Within v2-sregTM, rhombohedral Ta7Ag6 [R-3m] is found to have a near-Fermi-level density of states (DOS, window half-width ≈ 0.4 eV) of 0.813 states/eV per atom.
orthorhombic TaNbZr2Ti4As4 [Amm2] was studied in rMS-RPBEl, where its near-Fermi-level density of states (DOS, window half-width ≈ 0.4 eV) equals 0.640 states/eV per atom.
4Hc-TaSe2 [P63mc] was studied in BEEF-vdW, where its near-Fermi-level density of states (DOS, window half-width ≈ 0.4 eV) equals 0.660 states/eV per atom.
Within LDA, orthorhombic NbCu2CoAl2 [Pmma] is found to have a near-Fermi-level density of states (DOS, window half-width ≈ 0.4 eV) of 0.547 states/eV per atom.
Within PBEsol, Co4SiGe [Pmc21] is found to have a near-Fermi-level density of states (DOS, window half-width ≈ 0.4 eV) of 1.071 states/eV per atom, a degree of spin polarisation around E_F of -8.25 % and a maximum atom-resolved spin moment of 0.391 μ_B.
Within MVS, orthorhombic ScMnSn [Pnma] is found to have a near-Fermi-level density of states (DOS, window half-width ≈ 0.4 eV) of 0.661 states/eV per atom and a maximum atom-resolved spin moment of 3.801 μ_B.
Within HSE06, tetragonal Np2Te5 [P4_2/nmc] (+1.5% strain applied along the [110] axis) is found to have a near-Fermi-level density of states (DOS, window half-width ≈ 0.4 eV) of 0.536 states/eV per atom, a degree of spin polarisation around E_F of 46.88 % and a maximum atom-resolved spin moment of 3.716 μ_B.
Within WC, cubic Sb2Ir2O7 [Fd-3m] is found to have a near-Fermi-level density of states (DOS, window half-width ≈ 0.4 eV) of 0.341 states/eV per atom.
Within MN15-L, trigonal Nb3WSi2C6 [P3m1] (shear strain of +3% between the [11-20] and [0001] directions) (remark: doubtful: the average over energy may be far from the value at the Fermi level itself, and can even change the other way) is found to have a near-Fermi-level density of states (DOS, window half-width ≈ 0.4 eV) of 0.422 states/eV per atom.
tetragonal AgSbH6 [I4/mmm] was studied in MS2, where its near-Fermi-level density of states (DOS, window half-width ≈ 0.4 eV) equals 0.123 states/eV per atom.
trigonal Zr2V2PtSe10 [P3m1] was studied in r2SCAN+rVV10, where its near-Fermi-level density of states (DOS, window half-width ≈ 0.4 eV) equals 0.387 states/eV per atom, its degree of spin polarisation around E_F equals 66.89 % and its maximum atom-resolved spin moment equals 1.569 μ_B.
Within LAK, monoclinic Ti8C2N3 [C2/m] is found to have a near-Fermi-level density of states (DOS, window half-width ≈ 0.4 eV) of 0.501 states/eV per atom.
Within r²SCAN, TiCr2Pt9 [P4/mmm] is found to have a near-Fermi-level density of states (DOS, window half-width ≈ 0.4 eV) of 0.846 states/eV per atom, a degree of spin polarisation around E_F of 44.09 %, a Voigt–Reuss–Hill shear modulus of 101.7 GPa, a VRH-averaged elastic modulus E of 268.0 GPa, an elastic modulus C11 of 353.8 GPa and an elastic modulus C12 of 192.7 GPa.
orthorhombic Co5Si6 [Immm] was studied in PBEsol+SOC, where its near-Fermi-level density of states (DOS, window half-width ≈ 0.4 eV) equals 0.530 states/eV per atom, its maximum atom-resolved spin moment equals 0.559 μ_B and its largest absolute orbital contribution to an atom's magnetic moment equals 0.016 μ_B.
Within r²SCAN, monoclinic WHf3S4Se4 [Cc] is found to have a near-Fermi-level density of states (DOS, window half-width ≈ 0.4 eV) of 0.436 states/eV per atom and a configurational energy (R3m ordering taken as zero) of 9.789 meV/atom.
Within LDA, monoclinic Cr2CdC [Cm] (parallel spins) is found to have a near-Fermi-level density of states (DOS, window half-width ≈ 0.4 eV) of 0.855 states/eV per atom.
trigonal GeSi4C [P3m1] was studied in BEEF-vdW, where its near-Fermi-level density of states (DOS, window half-width ≈ 0.4 eV) equals 0.211 states/eV per atom.
trigonal Pt2Cu4Al9 [P-3m1] was studied in r²SCAN, where its near-Fermi-level density of states (DOS, window half-width ≈ 0.4 eV) equals 0.226 states/eV per atom.
Within r²SCAN, orthorhombic MnCoSi ((001) plane strained biaxially by +3%) is found to have a near-Fermi-level density of states (DOS, window half-width ≈ 0.4 eV) of 0.294 states/eV per atom, a degree of spin polarisation around E_F of -4.47 % and a maximum atom-resolved spin moment of 3.511 μ_B. As measured, unstrained MnCoSi (TiNiSi type, Pnma) has an ordered moment of 3 μB (for Mn, approximate).
Within PBEsol, orthorhombic Ta5MoSi8 [Amm2] is found to have a near-Fermi-level density of states (DOS, window half-width ≈ 0.4 eV) of 0.408 states/eV per atom.
hexagonal NaLaNiCuAs2 [P-6m2] ((0001) plane strained biaxially by +1.6%) was studied in LDA, where its near-Fermi-level density of states (DOS, window half-width ≈ 0.4 eV) equals 0.582 states/eV per atom.
Within HSE06, rhombohedral B3Al5As3Bi5 [R3m] (in the B3Al5As3Sb5 lattice) is found to have a near-Fermi-level density of states (DOS, window half-width ≈ 0.4 eV) of 0.069 states/eV per atom.
Within r²SCAN, tetragonal In2Pt [I4/mcm] is found to have a near-Fermi-level density of states (DOS, window half-width ≈ 0.4 eV) of 0.382 states/eV per atom.
Within optB86b-vdW, orthorhombic NiPdIn2 [Pmm2] is found to have a near-Fermi-level density of states (DOS, window half-width ≈ 0.4 eV) of 0.420 states/eV per atom.